* CaHg3Sn (I4mm), (001) surface: r2SCAN surface energy per unit area 0.3 J/m2
* InGa31O48 (P1), (01-2) surface: r2SCAN surface energy per unit area 1.4 J/m2
* UTaC2 (R-3m), (10-14) surface: r2SCAN surface energy per unit area 1.7 J/m2
* Hf6CoBi2 (P-62m), (11-21) surface, no spin: r2SCAN surface energy per unit area 1.6 J/m2